[r2SCAN+rVV10] rhombohedral Cs4ScNp3S8 (R-3m): electron effective mass for density of states calculations = 0.47 m_0, effective density of states in the conduction band at room temperature = 8e+18 per cm³, energy difference from the first conduction band to the next with the same spin = 0.01 eV, energy offset to the CBM of the other spin channel = 0.28 eV, hole mass = 1.2 m_0, density of states effective mass of holes = 1.6 m_0
[r2SCAN+rVV10] triclinic C10H12IN3O (P-1): electron effective mass for density of states calculations = 8.9 m_0, effective density of states in the conduction band at room temperature = 6.6e+20 per cm³, E_CB2 − E_CB1 = 0.01 eV, hole mass = 16 m_0, density of states effective mass of holes = 9.6 m_0, 300 K effective density of valence-band states N_V = 7.4e+20 per cm³
[r2SCAN meta-GGA] monoclinic Na4(O2)F5 (C2/m): electron effective mass for density of states calculations = 5.4 m_0, effective density of states in the conduction band at room temperature = 3.1e+20 per cm³, energy offset to the CBM of the other spin channel = 0.62 eV, hole mass = 8.3 m_0, density of states effective mass of holes = 9.1 m_0, 300 K effective density of valence-band states N_V = 6.8e+20 per cm³
[r2SCAN+rVV10] triclinic C13H13N3O5 (P-1): electron effective mass for density of states calculations = 16 m_0, effective density of states in the conduction band at room temperature = 1.6e+21 per cm³, E_CB2 − E_CB1 = 0.18 eV, hole mass = 8.1 m_0, density of states effective mass of holes = 8.1 m_0, 300 K effective density of valence-band states N_V = 5.8e+20 per cm³
[r2SCAN meta-GGA] monoclinic RbRh3S5 (C2/m): electron effective mass for density of states calculations = 3.1 m_0, effective density of states in the conduction band at room temperature = 1.4e+20 per cm³, E_CB2 − E_CB1 = 0.12 eV, hole mass = 2.5 m_0, density of states effective mass of holes = 4.5 m_0, 300 K effective density of valence-band states N_V = 2.4e+20 per cm³
[r2SCAN+U] trigonal KFe(SO4)2 (potassium iron(III) sulfate) (P-3): electron effective mass for density of states calculations = 15 m_0, effective density of states in the conduction band at room temperature = 1.5e+21 per cm³, energy difference from the first conduction band to the next with the same spin = 0.00 eV, hole mass = 6.5 m_0, density of states effective mass of holes = 7.3 m_0, 300 K effective density of valence-band states N_V = 5e+20 per cm³
[r2SCAN+rVV10] monoclinic C26H39Cl2N2O4Y (C2): electron effective mass for density of states calculations = 16 m_0, effective density of states in the conduction band at room temperature = 1.7e+21 per cm³, E_CB2 − E_CB1 = 0.40 eV, density of states effective mass of holes = 14 m_0, 300 K effective density of valence-band states N_V = 1.4e+21 per cm³, energy separation between the two highest valence bands = 0.44 eV
[r2SCAN+rVV10] orthorhombic CsP5 (Pmc2_1): electron effective mass for density of states calculations = 1.3 m_0, effective density of states in the conduction band at room temperature = 3.6e+19 per cm³, E_CB2 − E_CB1 = 0.46 eV, hole mass = 3.8 m_0, density of states effective mass of holes = 11 m_0, 300 K effective density of valence-band states N_V = 8.7e+20 per cm³
[r2SCAN meta-GGA] YCmZr2O7 (Imma): electron effective mass for density of states calculations = 0.69 m_0, effective density of states in the conduction band at room temperature = 1.4e+19 per cm³, energy difference from the first conduction band to the next with the same spin = 1.23 eV, hole mass = 8.3 m_0, density of states effective mass of holes = 15 m_0, 300 K effective density of valence-band states N_V = 1.4e+21 per cm³
[r2SCAN+U] NiIrSbO6 (P42nm): electron effective mass for density of states calculations = 5.2 m_0, effective density of states in the conduction band at room temperature = 3e+20 per cm³, energy difference from the first conduction band to the next with the same spin = 0.13 eV, hole mass = 6.7 m_0, density of states effective mass of holes = 7.2 m_0, 300 K effective density of valence-band states N_V = 4.9e+20 per cm³
[r2SCAN+rVV10] cubic Cs2CeI6 (Fm-3m): electron effective mass for density of states calculations = 32 m_0, effective density of states in the conduction band at room temperature = 4.6e+21 per cm³, E_CB2 − E_CB1 = 0.17 eV, hole mass = 1.1 m_0, density of states effective mass of holes = 4.6 m_0, 300 K effective density of valence-band states N_V = 2.5e+20 per cm³
[r2SCAN meta-GGA] TlNpWO6 (C2/m): electron effective mass for density of states calculations = 0.95 m_0, effective density of states in the conduction band at room temperature = 2.3e+19 per cm³, energy difference from the first conduction band to the next with the same spin = 0.30 eV, energy offset to the CBM of the other spin channel = 0.42 eV, hole mass = 2.5 m_0, density of states effective mass of holes = 3.3 m_0
[r2SCAN+rVV10] hexagonal Ta3SeI7 (P6_3mc): electron effective mass for density of states calculations = 1.2 m_0, effective density of states in the conduction band at room temperature = 3.3e+19 per cm³, E_CB2 − E_CB1 = 0.24 eV, hole mass = 11 m_0, density of states effective mass of holes = 14 m_0, 300 K effective density of valence-band states N_V = 1.4e+21 per cm³
[r2SCAN+rVV10] RbMnP (P4/nmm): electron effective mass for density of states calculations = 3.6 m_0, effective density of states in the conduction band at room temperature = 1.7e+20 per cm³, energy difference from the first conduction band to the next with the same spin = 0.00 eV, hole mass = 0.85 m_0, density of states effective mass of holes = 3.0 m_0, 300 K effective density of valence-band states N_V = 1.3e+20 per cm³
[r2SCAN meta-GGA] orthorhombic NaYb(CO3)2 (Pmc2_1): electron effective mass for density of states calculations = 15 m_0, effective density of states in the conduction band at room temperature = 1.5e+21 per cm³, energy difference from the first conduction band to the next with the same spin = 0.00 eV, hole mass = 3.9 m_0, density of states effective mass of holes = 6.9 m_0, 300 K effective density of valence-band states N_V = 4.6e+20 per cm³
[r2SCAN meta-GGA] monoclinic Cu3Al2(SeO3)6 (P2_1/c): electron effective mass for density of states calculations = 14 m_0, effective density of states in the conduction band at room temperature = 1.3e+21 per cm³, energy difference from the first conduction band to the next with the same spin = 0.01 eV, hole mass = 38 m_0, density of states effective mass of holes = 11 m_0, 300 K effective density of valence-band states N_V = 8.9e+20 per cm³